Computed values

| compound | space group | theory | formation energy referenced to the P6/mmm phases of YNi$_4$B and YCo$_4$B [meV per atom] |
|---|---|---|---|
| YCo2Ni2B | C222 | GGA-PBEsol | 8.592 |